Computed values

Q: What does revTPSS give for TiSiC$_{2}$ in R3m, No. 160?
A: The harmonic mean of the directional hole effective masses is 1.364 m_e.

Q: What does PET-MAD-S 1.6 (machine-learned potential) give for NbPb$_{2}$ in P6$_{2}$22, No. 180?
A: The volume is 23.2 Å3/atom.

Task: estimate the LAK result for GeZrO$_{3}$ in Pm$\bar{3}$m, No. 221.
Answer: Voigt–Reuss–Hill shear modulus 72.37 GPa, Young's modulus (Voigt–Reuss–Hill average) 189.4 GPa, elastic stiffness c11 313.4 GPa, elastic stiffness c12 90.44 GPa and elastic stiffness c44 53.81 GPa

Task: estimate the CHGNet 0.3.0 (machine-learned potential) result for La$_{2}$YLuO$_{6}$ in P3m1, No. 156 (+0.5% uniaxial strain parallel to [11$\bar{2}$0]).
Answer: total energy per atom referenced to zero strain 0.015 meV/atom and uniaxial stress (+ tensile, − compressive) 0.031 GPa

Task: estimate the PBE result for CdZn2S3 in I-4m2 (-2% biaxial strain in the (001) plane).
Answer: total energy per atom referenced to zero strain 4.174 meV/atom and mean in-plane normal stress in the tension-positive convention -1.526 GPa

Q: What does SCAN give for LaZrNO$_{2}$ in I2$_{1}$2$_{1}$2$_{1}$, No. 24 (remark: doubtful: it includes the strain energy of another functional's geometry)?
A: The heat of formation is -3.15 eV atom⁻¹.

Q: What does r2SCAN give for B4P2AsSb in Pmm2 (+1% uniaxial strain along [001])?
A: The maximum first-shell P–neighbour separation r$_{max}$ is 2.025 Å and the average strain perpendicular to the loading direction is -0.182 %.

Q: What does PBE give for BaReO3 in Pm-3m (+1.5% biaxial strain in the (111) plane, other dimensions held)?
A: The near-Fermi-level density of states (DOS, window half-width ≈ 0.2 eV) is 0.639 states/eV per atom, the total energy per atom referenced to zero strain is 7.456 meV/atom and the mean in-plane normal stress in the tension-positive convention is 5.948 GPa.